cubic ReO3 (Pm-3m) was studied in r2SCAN meta-GGA, where its a-axis length equals 3.746 Å. In the lab, ReO3 (Pm-3m) shows a = 3.734 Å (simple cubic).

PdSi2P3 (Imm2) was studied in rMS-RPBEl, where its density of states within about 0.4 eV of the Fermi energy equals 0.133 states/eV per atom.

A neutral indium vacancy in Zr7In (Fm-3m) (32-atom cell) was studied in HSE06 hybrid DFT, where its density of states within about 0.4 eV of the Fermi energy equals 1.150 states/eV per atom.

Within N12-SX, a neutral titanium-on-platinum antisite in TiPt2S2Se4 (P-3m1) (36-atom cell) (remark: doubtful: the average over energy may be far from the value at the Fermi level itself, and can even change the other way) is found to have a density of states within about 0.4 eV of the Fermi energy of 0.180 states/eV per atom.

Within SevenNet-0 (machine-learned potential), the (111) surface of vacancy-ordered double perovskite Cs2TeBr6 (Fm-3m) (6.3 Å film) is found to have a γ_surf of 0.02 J/m2.

Within HISS, the (0001) surface of Mg4NiCu2 (R-3m) (21.0 Å film) is found to have a density of states within about 0.2 eV of the Fermi energy of 0.345 states/eV per atom.

The neutral palladium self-interstitial in PtPd3In4 (R3) (32-atom cell) was studied in HSE12, where its density of states within about 0.4 eV of the Fermi energy equals 0.224 states/eV per atom.

Within r2SCAN meta-GGA, a tin-for-antimony substitution (10-fold site) in RbKAuSb (Amm2) (1 in 8) is found to have a substitution energy E_sub of 1.30 eV.

A neutral germanium vacancy (site 3 of 5) in Si8CGe7 (Pmm2) (32-atom cell, from the pure elements) was studied in SevenNet-l3i5 (machine-learned potential), where its E_f equals 1.63 eV.

The (001) surface plane of KGaSe2 (C2/c) (21.4 Å film) was studied in HISS, where its calculated Eg^dir equals 3.778 eV.

Within TM, Al2Fe25 (R-3m) (far pair) is found to have a density of states within about 0.4 eV of the Fermi energy of 1.012 states/eV per atom, a spin polarization P close to the Fermi level of -55.21 %, a net spin magnetisation per cell of 63.46 Bohr magnetons and a maximum site-projected spin moment of 2.623 Bohr magnetons.

Within HSE06 hybrid DFT, Ge2SeTe (R3m) is found to have a calculated band gap of 0.77 eV.